* single Nb adatom on one-layer WS2: transition-state theory on rev-vdW-DF2 with r2SCAN+rVV10's prefactor (remark: the same calculation in r2SCAN+rVV10 missed its lab check on barriers; a closer site of lower spin may have been missed; the adatom is metastable, as it's lower once it enters or rearranges the surface) single-path hopping rate in the most favourable direction at 25 °C 21 s⁻¹, single-path hopping rate in the most favourable direction at 100 °C 4700 s⁻¹, single-path hopping rate in the most favourable direction at 250 °C 2.3e+06 s⁻¹, single-path hopping rate in the most favourable direction at 400 °C 7.2e+07 s⁻¹